Simulation summary

compound & system & theory & remark & s-orbital spin population in the atom's PAW sphere [electrons] & p-projected spin density integrated over the atomic PAW sphere [electrons] & spin-up minus spin-down d occupation in the atom's PAW sphere [electrons] \\
\hline
amorphous InGaZnO$_4$ quenched at 270 K/ps & Zn atom (neighbours O at 1.88, 1.90 and 1.92 Å; nearest metal Ga at 2.80 Å; 2.3 Å from the defect) at an O vacancy (charge +1; the missing O was bonded to 1 In and 3 Zn; nearest metals In at 1.6 Å, Zn at 1.9 Å, Zn at 2.3 Å, Zn at 2.4 Å and Ga at 3.6 Å) & HSE06 on r²SCAN geometries & a learned potential made the glass; this form is never the stable one in HSE06 & -0.002 & 0.002 & 0.007 \\